With r²SCAN+rVV10, we obtain for Sr-doped polar orthorhombic Hf0.5Zr0.5O2 (Pca2₁) with Sr on 3.12% of cation sites and charge-compensating vacancies on 1.56% of O sites (ε = +1% (biaxial), (111) film, Zr16Hf15SrO63 SQS supercell, uniform P reversal, spacer and polar layers trading places) a transition-state volume per cation of 34.01 Å^3 and a calculated electronic band gap (at the transition state) of 4.3 eV.
With r²SCAN+rVV10, we obtain for Lu-doped polar orthorhombic Hf0.5Zr0.5O2 (Pca2₁) with Lu on 6.25% of cation sites and charge-compensating vacancies on 1.56% of O sites (uniform cation-plane-crossing switching path through Pbcm (oxygen crosses), (001) film, ε_biax = -2%, one quasirandom Hf15Zr15Lu2O63 cell) a transition-state volume per cation of 32.58 Å^3 and a calculated electronic band gap (at the transition state) of 3.5 eV.
With r²SCAN+rVV10, we obtain for polar orthorhombic (Pca21) Hf0.5Zr0.5O2 with Tm on 12.5% of the cation sites and compensating vacancies on 3.12% of the O sites (stress-free, one quasi-random Hf14Zr14Tm4O62 cell) an average volume per cation of 34.07 Å^3 and a ⟨δ_polar⟩ of the anions from fluorite sites of 0.235 Å.
With r²SCAN+rVV10, we obtain for rock-salt GaN co-doped with 25 at.% Mg and 8.33 at.% Mo (cation basis) (fully relaxed Ga32Mg12Mo4N48 supercell, one special quasi-random structure) an average volume per cation of 19.39 Å^3.
With r²SCAN+rVV10, we obtain for In-doped polar orthorhombic ZrO2 (Pca2₁) with In on 6.25% of cation sites and charge-compensating vacancies on 1.56% of O sites (in-plane lattice fixed to the polar phase's (111) plane at +2% biaxial strain, most stable orientation of this phase, one Zr30In2O63 special quasirandom structure) an average volume per cation of 34.80 Å^3 and a σ_in-plane, mean (+ tensile, − compressive) of 5.8 GPa.
Calculations on B4 Al0.67Sc0.33N with 8.33% As occupancy of the anion site (zero external stress, single Al32Sc16N44As4 SQS cell, concerted ferroelectric switching via layered hexagonal geometry) with r²SCAN+rVV10 yield a transition-state volume per cation of 23.38 Å^3, a c/a ratio at the transition state of 1.258 and a calculated electronic band gap (at the transition state) of 1.2 eV.
Calculations on (Mg, Hf)-codoped w-Al0.75Sc0.25N with Mg on 8.33% and Hf on 8.33% of cation sites (σ = 0, Al28Sc12Hf4Mg4N48 SQS (one configuration), lowest path found for P reversal of 48 f.u., no constraint on the path) with r²SCAN+rVV10 yield a transition-state volume per cation of 22.42 Å^3, a c/a ratio at the transition state of 1.267 and a calculated electronic band gap (at the transition state) of 1.9 eV.
Calculations on (Mg, Zr)-codoped w-AlN with Mg on 8.33% and Zr on 8.33% of cation sites ((0001) film, in-plane biaxial strain +3%, a single quasi-random Al40Mg4Zr4N48 configuration, best (lowest) unconstrained path found for reversing P in 48 f.u.) with r²SCAN+rVV10 yield a transition-state volume per cation of 22.49 Å^3, a c/a ratio at the transition state of 1.486 and a calculated electronic band gap (at the transition state) of 2.6 eV.
With r²SCAN+rVV10, we obtain for antipolar orthorhombic (Pbca) HfO2 with Ti on 6.25% of the cation sites (clamped to the polar phase's (001) plane at +1% biaxial strain, in its own lowest orientation, one quasi-random Hf30Ti2O64 cell) an average volume per cation of 32.87 Å^3 and a σ_in-plane, mean (+ tensile, − compressive) of 3.8 GPa.
With r²SCAN+rVV10, we obtain for polar orthorhombic (Pca21) HfO2 with La on 3.12% of the cation sites and P on 3.12% of the cation sites (stress-free, one quasi-random Hf30LaPO64 cell, lowest unconstrained path found for polarization reversal in 32 formula units) a transition-state volume per cation of 33.54 Å^3 and a calculated electronic band gap (at the transition state) of 4.4 eV.
With r²SCAN+rVV10, we obtain for Eu-doped polar orthorhombic ZrO2 (Pca2₁) with Eu on 6.25% of cation sites and charge-compensating vacancies on 1.56% of O sites (σ = 0, Zr30Eu2O63 SQS (one configuration), lowest path found for P reversal of 32 f.u., no constraint on the path) (remark: 4f levels left out) a transition-state volume per cation of 34.41 Å^3 and a calculated electronic band gap (at the transition state) of 4.3 eV.
With r²SCAN+rVV10, we obtain for Pca2_1 Hf0.5Zr0.5O2:Sr with 3.12% Sr on the cation sublattice and 1.56% compensating plus 3.12% uncompensated V_O on the O sublattice (fully relaxed Zr16Hf15SrO61 supercell, one special quasi-random structure) an average volume per cation of 33.63 Å^3 and a ⟨δ_polar⟩ of the anions from fluorite sites of 0.275 Å.
With r²SCAN+rVV10, we obtain for Hf0.75Zr0.25O2:Ge (Pca2₁, Ge on 6.25% of cation sites) (fully relaxed Hf23Zr7Ge2O64 supercell, one special quasi-random structure) an average volume per cation of 33.25 Å^3 and a ⟨δ_polar⟩ of the anions from fluorite sites of 0.240 Å.
With r²SCAN+rVV10, we obtain for Hf0.5Zr0.5O2:Ti (Pca2₁, Ti on 12.5% of cation sites) (ε = +2% (biaxial), (001) film, Hf14Zr14Ti4O64 SQS supercell, uniform P reversal, spacer and polar layers trading places) a transition-state volume per cation of 34.04 Å^3 and a calculated electronic band gap (at the transition state) of 3.4 eV.
Calculations on (Ca, Ti)-codoped w-GaN with Ca on 16.7% and Ti on 16.7% of cation sites ((0001) film, in-plane biaxial strain +2%, a single quasi-random Ga32Ca8Ti8N48 configuration, best (lowest) unconstrained path found for reversing P in 48 f.u.) with r²SCAN+rVV10 yield a transition-state volume per cation of 25.39 Å^3, a c/a ratio at the transition state of 1.538 and a calculated electronic band gap (at the transition state) of 1.7 eV.
Calculations on rock salt ZnO with Li on 16.7% of the cation sites and In on 16.7% of the cation sites (stress-free, one quasi-random Zn32Li8In8O48 cell) with r²SCAN+rVV10 yield an average volume per cation of 19.92 Å^3.
With r²SCAN+rVV10, we obtain for cation-deficient wurtzite Al0.75Sc0.25N with 2.08% of cation sites vacant to compensate Hf on 6.25% of cation sites ((0001) film, in-plane biaxial strain +2%, a single quasi-random Al32Sc12Hf3N48 configuration, best (lowest) unconstrained path found for reversing P in 48 f.u.) a transition-state volume per cation of 22.93 Å^3, a c/a ratio at the transition state of 1.423 and a calculated electronic band gap (at the transition state) of 2.7 eV.
With r²SCAN+rVV10, we obtain for polar orthorhombic (Pca21) ZrO2 with Nd on 6.25% of the cation sites and compensating vacancies on 1.56% of the O sites ((001) film at 0% biaxial strain, one quasi-random Zr30Nd2O63 cell, uniform polarization reversal through the tetragonal structure) (remark: 4f levels left out) a transition-state volume per cation of 34.51 Å^3 and a calculated electronic band gap (at the transition state) of 3.9 eV.
With r²SCAN+rVV10, we obtain for polar orthorhombic (Pca21) Hf0.5Zr0.5O2 ((011) film at 0% biaxial strain, one quasi-random Hf16Zr16O64 cell, lowest unconstrained path found for polarization reversal in 32 formula units) a transition-state volume per cation of 33.36 Å^3 and a calculated electronic band gap (at the transition state) of 4.6 eV.
With r²SCAN+rVV10, we obtain for polar orthorhombic (Pca21) Hf0.5Zr0.5O2 with Y on 12.5% of the cation sites and F on 6.25% of the anion sites (stress-free, one quasi-random Hf14Zr14Y4O60F4 cell, uniform polarization reversal with oxygen crossing the cation planes, through Pbcm) a transition-state volume per cation of 33.68 Å^3 and a calculated electronic band gap (at the transition state) of 4.5 eV.
With r²SCAN+rVV10, we obtain for wurtzite Al0.67Sc0.33N carrying Hf on the cation sublattice at 8.33% site occupancy and C on the anion sublattice at 8.33% site occupancy (zero external stress, single Al28Sc16Hf4C4N44 SQS cell, concerted ferroelectric switching via layered hexagonal geometry) a transition-state volume per cation of 22.83 Å^3, a c/a ratio at the transition state of 1.263 and a calculated electronic band gap (at the transition state) of 0.9 eV.
With r²SCAN+rVV10, we obtain for FE o-phase ZrO2 (Pca2_1) containing clusters of adjacent substitutional Al atoms (12.5% of cations) and compensating O vacancies (3.12% of O sites) (Zr28Al4O62 cell, zero applied stress, homogeneous P reversal with polar → spacer and spacer → polar layer transformation) a transition-state volume per cation of 33.52 Å^3 and a calculated electronic band gap (at the transition state) of 4.0 eV.
Calculations on the polar Pca2₁ phase of Hf0.5Zr0.5O2 with 6.25 cat.% La and 6.25 cat.% Ta (uniform cation-plane-crossing switching path through Pbcm (oxygen crosses), (001) film, ε_biax = -2%, one quasirandom Hf14Zr14La2Ta2O64 cell) with r²SCAN+rVV10 yield a transition-state volume per cation of 33.05 Å^3 and a calculated electronic band gap (at the transition state) of 4.0 eV.
Calculations on Hf0.5Zr0.5O2:Sn (Pca2₁, Sn on 6.25% of cation sites) (uniform cation-plane-crossing switching path through Pbcm (oxygen crosses), (001) film, ε_biax = -2%, one quasirandom Hf15Zr15Sn2O64 cell) with r²SCAN+rVV10 yield a transition-state volume per cation of 32.18 Å^3 and a calculated electronic band gap (at the transition state) of 4.5 eV.